First-principles data

| crystal | case | functional | AlF center-of-mass kinetic energy along the surface normal at 58.6 fs [eV] | AlF center-of-mass kinetic energy along the surface normal at 70.55 fs [eV] | AlF center-of-mass kinetic energy along the surface normal at 83.02 fs [eV] | AlF center-of-mass kinetic energy along the surface normal at 95.68 fs [eV] |
|---|---|---|---|---|---|---|
| fluorinated α-Al$_2$O$_3$(1$\bar{1}$02) (terminal F 8.2 nm⁻², bridging F 8.2 nm⁻²) | recoil ejection of AlF from the surface, simulated at 0 K in a 1.22 nm² cell, one trajectory: AlF (3 Al-O and 2 Al-F bonds to the surface, Al 1.57 Å below the highest atom) kicked as a whole along the outward normal with 15.79 eV | r2SCAN molecular dynamics | 4.68 | 4.23 | 3.86 | 3.55 |